DFT results

An O atom (bonded to 2 In, 1 Ga and 1 Zn at 1.84 to 2.32 Å) in amorphous InGaZnO$_4$ quenched at 270 K/ps (quenched sample no. 2, free of defects) was studied in LAK on r²SCAN geometries (remark: such values missed their lab check; a learned potential made the glass; the sign means little, as η is near 1), where its electric quadrupole coupling constant C_Q of the O-17 nucleus equals 3.35 MHz.